Calculated properties

compound	symmetry	case	method	remark	result
bcc Fe	Im-3m	V substituting for Fe, 1 in 32	r²SCAN+rVV10	doubtful	ΔE<sub>sub</sub> -0.64 eV
Ta2CrMn8Al	P3m1	neutral Mn vacancy (next to 3 Al, 6 Mn and 3 Ta), 36-atom cell	PBEsol	-	electronic DOS in a window of about ±0.4 eV centered on the Fermi energy 1.252 states/eV per atom; spin polarization around the Fermi energy -0.46 %; total magnetization of the cell 1.084 Bohr magnetons; largest atomic spin magnetic moment 0.633 Bohr magnetons
rhombohedral Ba<sub>4</sub>Zn<sub>2</sub>In	R-3m, no. 166	(10-11)-oriented surface, 9.8 Å thick film	PBEsol	-	electron work function 2.21 eV
orthorhombic LuPd<sub>2</sub>Si	Pnma, no. 62	-	r²SCAN+D3(BJ)-ATM	doubtful: it includes the strain energy of another functional's geometry	enthalpy of formation -1.01 eV atom⁻¹
tetragonal Cs<sub>5</sub>AgBr<sub>4</sub>	I4/mmm, no. 139	(110)-oriented surface, 14.5 Å thick film	PBEsol	-	electron affinity 1.79 eV
hexagonal Y<sub>3</sub>Rh<sub>9</sub>Sn<sub>3</sub>Si<sub>2</sub>	P-62m, no. 189	-	mTASK	-	electronic DOS in a window of about ±0.4 eV centered on the Fermi energy 0.238 states/eV per atom
monoclinic Cu<sub>2</sub>GaAlS<sub>2</sub>Se<sub>2</sub>	C2, no. 5	Cl on the S site, x_Cl = 12.5%	vdW-DF	-	total magnetization of the cell 0.969 Bohr magnetons; largest atomic spin magnetic moment 0.397 Bohr magnetons
SrAgAl2Si	Imm2	(010) surface, 10.9 Å film	r²SCAN+SOC	-	electron work function 3.63 eV
orthorhombic RbUAuSe<sub>3</sub>	Cmcm, no. 63	(110)-oriented surface, 11.9 Å thick film	PBEsol	-	net spin moment 0.33 μB/atom
cubic Cs<sub>2</sub>KInCl<sub>6</sub>	Fm-3m, no. 225	(110)-oriented surface, 15.4 Å thick film	r²SCAN	-	ionization potential 6.86 eV
SrMgZn	P-6m2	(11-20) surface, 7.2 Å film	PBEsol	-	average nearest-neighbor distance ⟨d<sub>NN</sub>⟩ 2.922 Å; film thickness t from the outermost nuclear positions 4.990 Å; minimum atomic pair distance r<sub>min</sub> 2.668 Å
orthorhombic ScNiSn	Pnma, no. 62	-	GAM	doubtful: it includes the strain energy of another functional's geometry	enthalpy of formation -0.46 eV atom⁻¹
tetragonal GdCoSi<sub>3</sub>	I4mm, no. 107	Ni on the Si site (5-fold site), substituted fraction x = 1/15	HSE06	-	electronic DOS in a window of about ±0.4 eV centered on the Fermi energy 0.245 states/eV per atom; spin polarization around the Fermi energy 2.45 %; total magnetization of the cell 34.95 Bohr magnetons; largest atomic spin magnetic moment 7.077 Bohr magnetons
orthorhombic TiAl<sub>2</sub>	Pmmn, no. 59	(001)-oriented surface, 8.4 Å thick film	HSEsol	-	electron work function 4.69 eV
rhombohedral CaAuBi	R-3m, no. 166	neutral antisite Au on the Bi sublattice, 24-atom simulation cell	PBEsol	-	electronic DOS in a window of about ±0.4 eV centered on the Fermi energy 0.252 states/eV per atom
VMn2Co	Fm-3m	-	MACE-MPA-0 (machine-learned potential)	-	volume 11.8 Å^3/atom